First-principles data

Y3Ir8In (space group R3m); r2SCAN meta-GGA; ε1 at 633 nm: -13; ε″(633 nm): 42
Lu2Rh3Cd (space group P-3m1, #164); r2SCAN meta-GGA; ε1 at 633 nm: -4.5; ε″(633 nm): 16
ordered Cu2In0.5Ga0.5 (space group C2/m, #12); r2SCAN meta-GGA; ε1 at 633 nm: -5.7; ε″(633 nm): 18
Y4Cu3O4S4 (space group I-42m); r2SCAN meta-GGA; ε1 at 633 nm: 5.4; ε″(633 nm): 2.2
Gd2YN3 (space group P-3m1, #164); r2SCAN meta-GGA; ε1 at 633 nm: 7.4; ε″(633 nm): 5.4
Pd6InSn (space group P4/mmm, #123); r2SCAN meta-GGA; ε1 at 633 nm: -13; ε″(633 nm): 33
Sr4ScIn5 (space group P4/mmm, #123); r2SCAN meta-GGA; ε1 at 633 nm: -6.7; ε″(633 nm): 15
BaCu2Sb2 (space group I4/mmm, #139); r2SCAN meta-GGA; ε1 at 633 nm: 2.4; ε″(633 nm): 15
BaLaB12 (space group Fm-3m, #225); r2SCAN meta-GGA; ε1 at 633 nm: 6.7; ε″(633 nm): 1.1
Ta2VRu (space group P4/mmm, #123); r2SCAN meta-GGA; ε1 at 633 nm: 4.0; ε″(633 nm): 34
ordered Sr0.25Ca0.75Au (space group P4/mmm, #123); r2SCAN meta-GGA; ε1 at 633 nm: -4.2; ε″(633 nm): 4.0
Ag2Au4Sb (space group I4/mmm, #139); r2SCAN meta-GGA; ε1 at 633 nm: -13; ε″(633 nm): 20